Simulation summary

amorphous ternary oxide containing gallium and zinc in a mole ratio of 1 to 2, Zn atom (bonded to 4 O; 2.72 Å from the defect) at interstitial H (charge -1; as a hydroxyl; nearest metals Zn at 2.5 Å, Ga at 2.5 Å, Zn at 2.6 Å, Zn at 2.7 Å and Zn at 3.0 Å); LAK on r²SCAN geometries (remark: such values missed their lab check; a learned potential made the glass; metals trap two of the electrons, and in HSE06 such forms are almost never as stable as charge +1; includes a lasting rearrangement of the glass); zinc-67 quadrupolar coupling C_Q 31.0 MHz
amorphous Ga-Zn oxide (Ga:Zn = 1:5), Zn atom (bonded to 4 O at 1.94 to 2.07 Å), defect-free, quenched sample 3; r²SCAN with semicore states (remark: such values missed their lab check; a learned potential made the glass); zinc-67 quadrupolar coupling C_Q 34.6 MHz
amorphous In-Zn oxide (In:Zn = 1:5), Zn atom (bonded to 4 O; 2.57 Å from the defect) at interstitial H (charge +1; as a hydroxyl; nearest metals Zn at 2.3 Å, Zn at 2.3 Å, Zn at 2.6 Å, Zn at 2.6 Å and Zn at 2.7 Å); r²SCAN (remark: such values missed their lab check; a learned potential made the glass; the sign means little, as η is near 1); zinc-67 quadrupolar coupling C_Q 22.6 MHz; electric-field-gradient (EFG) asymmetry η 1
a-InGaZnO (In:Ga:Zn = 2:1:3), Zn atom (bonded to 4 O; 2.50 Å from the defect) at interstitial H (charge +1; as a hydroxyl; nearest metals Zn at 2.5 Å, Zn at 2.5 Å, Zn at 2.6 Å, In at 2.7 Å and In at 3.2 Å); r²SCAN (remark: such values missed their lab check; a learned potential made the glass; includes a lasting rearrangement of the glass); zinc-67 quadrupolar coupling C_Q 24.5 MHz; electric-field-gradient (EFG) asymmetry η 0.39